Simulation summary

crystal & symmetry & case & method & remark & result \\
\hline
NaCl-type terbium nitride & - & (100) surface plane, TbN-terminated, with TbN beneath, from the bulk band edges & r2SCAN & 4f levels left out & ionization potential (IP) 3.37 eV \\
α-calcium metasilicate & C2/c & calcium vacancy, Wyck. 4a, frac. coords. 0 0 0 & HSE06 & - & double acceptor level (-1/-2) above E$_v$ 1.21 eV; double acceptor level (-1/-2) below E$_c$ 5.33 eV \\
Eu$_2$AuGe$_3$ & Fmmm & (010) surface plane, terminated by half a layer of Eu, with AuGe$_3$ beneath & r2SCAN & - & vacuum work function 2.24 eV \\
wurtzite boron phosphide & P6$_3$mc & germanium-on-boron substitution, at the chemical potential limit most favorable to the defect & r2SCAN with HSE06 band edges & - & formation energy (E$_F$ = E$_g$/2) 2.14 eV \\
BaLaMgRuO$_6$ & I$\bar{4}$ & (100) surface plane, terminated by half a layer of O, with half a layer of O and BaLaMgRuO$_2$ beneath, from the bulk band edges & r2SCAN & - & conduction band minimum below the vacuum level 4.36 eV \\
BaLaCuS$_3$ & Pnma & (100) surface plane, S-terminated, with S (out of LaS), La (out of LaS) and Cu beneath, from the bulk band edges & HSE06 & - & conduction band minimum below the vacuum level 4.97 eV \\
wurtzite aluminum nitride & - & lithium–silicon defect pair (Li$_\text{Al}$–Si$_\text{Al}$) & PBE0 & - & donor level (+1/0) above E$_v$ 1.03 eV; acceptor level (0/-1) above E$_v$ 1.72 eV \\
Ag1 Cu1 Si1 Te4 Zn1(1 1 0) & I-4 & a half-occupied layer of AgCuTe2 termination above Te, from the bulk band edges & r2SCAN+rVV10 & - & ionization potential (IP) 5.13 eV \\
CsCu$_5$Se$_3$ & Pmma & (001) surface plane, Cs-terminated, with 2 Se beneath & r2SCAN & The ionisation energy lies outside the usual range, so it may be wrong & isotropic surface stress f (tensile positive) -0.2 N/m \\
h-BN & P63/mmc & vacancy of B next to interstitial H & HSE06 & shallow levels aren't counted & highest stable charge state 0 e; minimum stable defect charge q -2 e \\
Mg$_2$PdF$_8$ & C2/m & (11$\bar{1}$) surface plane, F-terminated, with F beneath, from the bulk band edges & HSE06 & - & ionization potential (IP) 11.56 eV \\
Ca$_6$GaN$_5$ & P6$_3$/mcm & native gallium interstitial & HSE06 & - & transition level (+3/+1) above E$_v$ 0.77 eV; transition level (+3/+1) below E$_c$ 0.87 eV \\